First-principles data

Ca₆Au₅Cu (space group Cmmm, No. 65), neutral V_Au (site 3 of 3), 36-atom cell, from the pure elements by HSE06 (remark: doubtful: it includes the strain energy of another functional's geometry) => formation energy 1.2 eV
ZrRhPdAl (space group I-4m2, No. 119), neutral Pd_Rh, 32-atom cell, from the pure elements by r²SCAN => formation energy 0.5 eV
CaLaPt₄ (space group F-43m, No. 216), neutral V_Pt, 24-atom cell, from the pure elements by r²SCAN => formation energy 2.5 eV
ordered In₀.₆Al₀.₄N (space group Imm2, No. 44), neutral V_Al, 30-atom cell, from the pure elements by PBEsol => formation energy 9.0 eV
Ti2Ta2Ru3Cu (space group R3m), neutral Ta-on-Ru antisite (site 2 of 3), 32-atom cell, from the pure elements by HSE06 (remark: doubtful: it includes the strain energy of another functional's geometry) => formation energy 1.0 eV
Hf₃Rh₄In (space group R-3m, No. 166), neutral V_In, 32-atom cell, from the pure elements by PBEsol => formation energy 2.2 eV
Ga6TeSe5 (space group P3m1), neutral Ga vacancy (site 5 of 6), 36-atom cell, from the pure elements by r²SCAN+D3(BJ) => formation energy 2.7 eV
HfNb2TiO8 (space group C2), neutral Nb vacancy, 36-atom cell, from the pure elements by SevenNet-l3i5 (machine-learned potential) => formation energy 0.9 eV